{"formula": "BCa2N2Pd", "sg": "No. 123", "xc": "r²SCAN", "mass density [g/cm^3]": 4.28, "energy above the lowest-energy combination of other phases [meV/atom]": 279, "energy of cohesion [eV per atom]": 4.93, "DOS at E_F [per eV per atom]": 0.35}
{"formula": "PtSe", "sg": "No. 131", "xc": "r²SCAN", "mass density [g/cm^3]": 10.51, "energy above the lowest-energy combination of other phases [meV/atom]": 17, "energy of cohesion [eV per atom]": 4.48}
{"formula": "Cl2InNa", "sg": "No. 123", "xc": "r2SCAN+rVV10", "mass density [g/cm^3]": 3.12, "energy above the lowest-energy combination of other phases [meV/atom]": 123, "energy of cohesion [eV per atom]": 3.06}
{"formula": "BiKMg2Te", "sg": "No. 107", "xc": "r2SCAN+rVV10", "mass density [g/cm^3]": 4.30, "energy of cohesion [eV per atom]": 2.71}
{"formula": "KNSn", "sg": "No. 186", "xc": "optB86b-vdW", "mass density [g/cm^3]": 4.64}
{"formula": "UMoB2", "sg": "Pnma", "xc": "r²SCAN", "mass density [g/cm^3]": 11.43, "energy above the lowest-energy combination of other phases [meV/atom]": 106, "energy of cohesion [eV per atom]": 6.25, "DOS at E_F [per eV per atom]": 0.67}
{"formula": "CuScSi", "sg": "No. 139", "xc": "r²SCAN", "mass density [g/cm^3]": 4.79, "energy above the lowest-energy combination of other phases [meV/atom]": 106, "energy of cohesion [eV per atom]": 4.79, "DOS at E_F [per eV per atom]": 0.58, "lab value": "CuScSi (TiNiSi type, Pnma): density 4.81 g/cm³ (X-ray density, X-ray diffraction)"}
{"formula": "C2K2Rh", "sg": "No. 164", "xc": "r2SCAN+rVV10", "mass density [g/cm^3]": 2.85, "energy above the lowest-energy combination of other phases [meV/atom]": 237, "energy of cohesion [eV per atom]": 4.40, "DOS at E_F [per eV per atom]": 0.26}